Calculated properties

With GFN1-xTB (tight binding), we obtain for In4AlP4Sb in Imm2 (-3% biaxial strain in the (001) plane) a strain-induced change in total energy of 10.79 meV per atom and an average in-plane stress (tensile positive) of -2.208 GPa.